DFT results

1. Li13Zn11N12 [P3m1, trigonal], neutral nitrogen monovacancy (V_N): DFT-r2SCAN total magnetic moment change ΔM upon vacancy formation 0.00 μ_B
2. pyrite-type MgSe2 [Pa-3]: DFT-HSE06 theoretical minimum direct band gap 2.83 eV, theoretical fundamental gap including spin–orbit effects 2.62 eV
3. ReSi2 [I4/mmm, tetragonal], no spin: DFT-r2SCAN formation energy from the elements -0.2 eV atom⁻¹ [lab value: ReSi2 (tetragonal, I4/mmm): formation enthalpy = -90.4 kJ/mol, or -0.312 eV/atom (298 K, uncertainty 31.4 kJ/mol)]
4. CaY2O4 [Fd-3m, cubic], (310) facet: DFT-r2SCAN surface energy per unit area 1.4 J/m2